Formula	Space group	System	Functional	Electron work function [eV]
In3Pd2PtY3(10-10) surface	P-62m	13.1 Å film	HSE06	3.44
Al2CoRh(1 1 0) surface	Fm-3m	4.1 Å film	r²SCAN	4.81
TiNi3Zn2	P-3m1	(10-10) surface, 7.1 Å film	HSE06	3.95
CuNiMg4(1 0 1) surface	P4/mcc	8.0 Å film	r2SCAN+rVV10	3.80
Pd2Ca5(0 0 1) surface	C2/c	11.3 Å film	PBEsol	2.99
WNb2Si2(1 0 0) surface	P4/mbm	9.8 Å film	r²SCAN	4.41
ZrRhAs	F-43m	(110) surface, 6.4 Å film	r2SCAN+rVV10	3.93
BiNbZr2(1 1 0) surface	P4/mmm	15.5 Å film	vdW-DF-cx	4.21
Ti6NO2(11-20) surface	P-31m	10.2 Å film	r²SCAN	3.52
SnInCu2(0 0 1) surface	Pmmn	14.2 Å film	HSE06	3.83
Ti6ZrSb6(10-11) surface	P6/mmm	12.9 Å film	vdW-DF2	4.37
CuAgLaGe2(1 0 0) surface	I-4m2	8.5 Å film	PBEsol	3.71